{"compound": "dissociation of adsorbed Hf(NH2)F3 into adsorbed Hf(NH2)F2 and F on the Hf/N-terminated HfN(100) surface", "method": "rev-vdW-DF2", "remark": "this method puts whole depositions too far uphill", "reaction energy (each species adsorbed separately) [eV]": 0.58}
{"compound": "decomposition step of surface-bound cyclic CCCH2CHCCHCHCH to cyclic CCCHCHCCHCHCH plus adsorbed H on Rh(100)", "method": "r2SCAN+rVV10//rev-vdW-DF2", "remark": "not checked against measurements", "reaction energy (each species adsorbed separately) [eV]": -0.01}
{"compound": "elementary reaction Al(CH3)2(ads) + ZrI4(ads) → Al(CH3)2I(ads) + ZrI3(ads) on the Al-terminated (110) surface of ZrAl3 (D0_23)", "method": "optB88-vdW//rev-vdW-DF2", "remark": "this method puts whole depositions too far uphill", "reaction energy (each species adsorbed separately) [eV]": 0.28}
{"compound": "the reaction Al(CH3)F2* → Al(CH3)F* + F* on Al-terminated NiAl(100)", "method": "r2SCAN+rVV10//rev-vdW-DF2", "remark": "this method puts whole depositions too far uphill", "reaction energy (each species adsorbed separately) [eV]": 0.20}
{"compound": "In2O3 (amorphous)", "system": "reaction In-O + HBr → In-Br + H-O of one molecule with one In-O bond, attack on the In of an InO5 unit at one 2.06 Å bond chosen for a low saddle point, leaving O shared by 3 In at 119° and 122° to that bond", "method": "r2SCAN on r2SCAN+rVV10 geometries", "remark": "the same calculation in r2SCAN+rVV10 missed its lab check on reaction energies; a learned potential made the glass; other bonds change too; the search is unsure in glasses with a metal; the molecule falls apart with no barrier; the attacked bond doesn't fully break; includes a lasting rearrangement of the glass", "reaction energy (from the free gas and the empty glass, negative if favourable) [eV]": 0.71}
{"compound": "the reaction acac* + HCOOH* → Hacac* + HCOO* on Pt(111)", "system": "Hacac: acetylacetone (enol), acac: acetylacetonate", "method": "optB88-vdW//rev-vdW-DF2", "remark": "not checked against measurements", "reaction energy (each species adsorbed separately) [eV]": -0.39}
{"compound": "acetylacetonate detachment step on Al–Ru-terminated RuAl(110) (Al(CH3CH(CH2)CH3)2(acac)* → Al(CH3CH(CH2)CH3)2* + acac*)", "system": "acac: acetylacetonate", "method": "r2SCAN+rVV10//rev-vdW-DF2", "remark": "this method puts whole depositions too far uphill; the slab's lower magnetic state isn't used", "reaction energy (each species adsorbed separately) [eV]": 0.33}
{"compound": "amorphous SiOₓ with x = 1.75 (modelled as Si40O70)", "system": "reaction Si-O + HCl → Si-Cl + H-O of one molecule with one Si-O bond, at one 1.65 Å bond picked for a low transition state, with the attacked Si bonded to 3 O and 1 Si, and the leaving O to 2 Si at an angle of 146° to the bond", "method": "PBE0-D3(BJ) on r2SCAN+rVV10 geometries", "remark": "the same calculation in r2SCAN+rVV10 missed its lab check on reaction energies; the glass is a bond-switching model", "reaction energy (from the free gas and the empty glass, negative if favourable) [eV]": -0.05}
{"compound": "TaN(10-11) surface reaction Ta(CH3)3(NH2)Cl2* → Ta(CH3)3(NH)Cl2* + H* (ε phase, N-terminated slab)", "method": "rev-vdW-DF2", "remark": "this method puts whole depositions too far uphill; a bond is so stretched that an adsorbate may be little more than its pieces; a pose with a barely broken bond is lower", "reaction energy (each species adsorbed separately) [eV]": -1.26}
{"compound": "otherwise clean Ge(001)-2×1 with its in-plane lattice constant strained by +1.5%", "system": "reaction SiH2Cl* → SiH2* + Cl* (decomposition of an adsorbed fragment; the group's Cl moves to a surface Ge atom that is three or more bonds from its site, and its Si atom bonds to a surface Ge atom that is two bonds from its site) at the two atoms of one dimer (Ge-SiH2Cl and Ge-Cl), 2.64 nm² surface cell", "method": "r2SCAN+rVV10", "remark": "not checked against measurements", "reaction energy (to the product, at the best site found) [eV]": 0.02}
{"compound": "N2H4(ads) → NH2NH(ads) + H(ads) on Ru(10-15) with 1.2 nm⁻² of preadsorbed 2,4-dimethylpentadienyl", "system": "1.69 nm² cell, dmpd: 2,4-dimethylpentadienyl", "method": "rev-vdW-DF2", "remark": "not checked against measurements", "reaction energy (each species adsorbed separately) [eV]": -0.66}
{"compound": "reaction AlH(N(CH3)2)* → Al(N(CH3)2)* + H* on Al/Cu-terminated θ-CuAl2(101)", "method": "rev-vdW-DF2", "remark": "this method puts whole depositions too far uphill", "reaction energy (each species adsorbed separately) [eV]": -0.06}
{"compound": "hydroxylated monoclinic HfO2(-111) with 2.3 terminal and 2.3 bridging OH/nm²", "system": "reaction O-H* + O-Hf(OtBu)3* → (O)2Hf(OtBu)2* + tBuOH (later ligand exchange; following O-H* + Hf(OtBu)4 → O-Hf(OtBu)3* + tBuOH; the grafted Hf is bonded to two O of the surface), 1.31 nm² surface cell", "method": "ωB97M-V//r2SCAN+rVV10", "remark": "not checked against measurements; may be largely strain", "reaction energy (to the adsorbed products, before desorption) [eV]": 1.25}
{"compound": "amorphous Zn2SiO4", "system": "reaction Si-O + NH3 → Si-NH2 + H-O of one molecule with one Si-O bond, at one 1.63 Å bond picked for a low transition state, with the attacked Si bonded to 4 O, and the leaving O to 1 Si and 2 Zn at angles of 112° and 141° to the bond", "method": "rev-vdW-DF2 on r2SCAN+rVV10 geometries", "remark": "the same calculation in r2SCAN+rVV10 missed its lab check on reaction energies; a learned potential made the glass; other bonds change too; the search is unsure in glasses with a metal; the attacked bond doesn't fully break; includes a lasting rearrangement of the glass", "reaction energy (from the free gas and the empty glass, negative if favourable) [eV]": 0.42}
{"compound": "Mo(110) clean surface", "system": "reaction RuCp2 → Ru(C5H5)* + C5H5* (dissociative adsorption), 1.12 nm² surface cell", "method": "r2SCAN+rVV10", "remark": "not checked against measurements", "reaction energy (from the separated reactants to the product, at the best site found) [eV]": -4.48}
{"compound": "the reaction CH3Br* → CH3* + Br* on W(110)", "method": "r2SCAN+rVV10//rev-vdW-DF2", "remark": "not checked against measurements", "reaction energy (each species adsorbed separately) [eV]": -2.68}
{"compound": "amorphous SiBCN with 8 at.% H (Si28B24N54C8H10 model)", "system": "reaction Si-N + HBr → Si-Br + H-N of one molecule with one Si-N bond, a single 1.67 Å bond taken as typical, Si under attack has 3 Si–N and 1 Si–C bonds, leaving N bridges 3 Si with angles of 124° and 140° to the attacked bond", "method": "r2SCAN+rVV10", "remark": "this method missed its lab check on reaction energies; the glass is a bond-switching model; other bonds change too; this glass's gap and easiest reactions may be those of defects; the attacked bond doesn't fully break", "reaction energy (from the free gas and the empty glass, negative if favourable) [eV]": 4.99}
{"compound": "the reaction Ti(CH3C(CH3)O)* → Ti* + CH3C(CH3)O* on Si/Ti-terminated C54-TiSi2(131) (axes a < b < c)", "method": "rev-vdW-DF2", "remark": "this method puts whole depositions too far uphill", "reaction energy (each species adsorbed separately) [eV]": 0.66}
{"compound": "amorphous LaAlO3", "system": "reaction Al-O + H2O → Al-OH + H-O of one molecule with one Al-O bond, at one 1.73 Å bond picked as typical, with the attacked Al bonded to 4 O, and the leaving O to 2 Al and 2 La at angles of 84°, 118° and 131° to the bond", "method": "PBE0-D3(BJ) on r2SCAN+rVV10 geometries", "remark": "the same calculation in r2SCAN+rVV10 missed its lab check on reaction energies; a learned potential made the glass; other bonds change too; the search is unsure in glasses with a metal; the attacked bond doesn't fully break", "reaction energy (from the free gas and the empty glass, negative if favourable) [eV]": 0.91}
{"compound": "reaction Al(CH3CH(CH2)CH3)(acac)* → Al(CH3CH(CH2)CH3)* + acac* on Al/Cu-terminated η2-CuAl(001) (axes b < c < a)", "system": "acac: acetylacetonate", "method": "rev-vdW-DF2", "remark": "this method puts whole depositions too far uphill", "reaction energy (each species adsorbed separately) [eV]": 1.25}
{"compound": "As2Se3 (amorphous)", "system": "reaction As-As + HF → As-F + H-As of one molecule with one As-As bond, at a representative 2.52 Å bond whose attacked As binds 2 Se and 1 As and whose leaving As binds 2 Se and 1 As at 93° and 106° to the bond", "method": "r2SCAN+rVV10", "remark": "this method missed its lab check on reaction energies; a learned potential made the glass", "reaction energy (from the free gas and the empty glass, negative if favourable) [eV]": 0.56}
{"compound": "reaction Si3H8* → SiH3SiH2* + SiH3* on Si-terminated MnP-type RhSi(011) (axes b < a < c) precovered with 4.4 CH2CHCH2 per nm²", "system": "surface cell area 1.58 nm²", "method": "RPBE//rev-vdW-DF2", "remark": "not checked against measurements; the layer rearranges into a higher form than its reference, and a lower one may exist", "reaction energy (each species adsorbed separately) [eV]": -0.03}
{"compound": "the reaction Al(C2H5)* → Al* + C2H5* on Al-terminated Al3Ti(110) precovered with 10.7 C per nm²", "system": "1.4 nm² cell", "method": "optB88-vdW//rev-vdW-DF2", "remark": "this method puts whole depositions too far uphill; the surface itself rearranges; the layer rearranges into a lower form than its reference; the layer has a lower arrangement that the search missed; may include a further rebuilding of the surface", "reaction energy (each species adsorbed separately) [eV]": 0.11}
{"compound": "decomposition of Ru(PF3)2* to Ru(PF3)* + PF3* on Si-covered Ru/Si-terminated RuSi(110) (CsCl structure type) at 14.4 Si/nm²", "system": "surface cell area 0.97 nm²", "method": "RPBE//rev-vdW-DF2", "remark": "this method puts whole depositions too far uphill; the surface itself rearranges; the layer rearranges into a higher form than its reference, and a lower one may exist; an adsorbed state may be short-lived", "reaction energy (each species adsorbed separately) [eV]": 0.18}